First-principles data

crystal, symmetry, system, functional, work function [eV]
Si3C, P-4m2, "(100) surface, ending in half a plane of SiC over 2 Si", r²SCAN, 4.92